Computed values

Y2BiSbS6 (Pm) / DFT-r2SCAN / a-axis length 7.550 Å / unit-cell parameter b 4.061 Å / c 7.781 Å / ρ 4.887 g/cm³ / average nearest-neighbor distance ⟨d$_{NN}$⟩ 2.651 Å / angle between the a and c axes of the conventional cell 93.34 °
Cs2K2ZnSb2 (R-3m) / DFT-HSE06 / a-axis length 6.389 Å / c 28.71 Å / ρ 3.205 g/cm³ / average nearest-neighbor distance ⟨d$_{NN}$⟩ 3.176 Å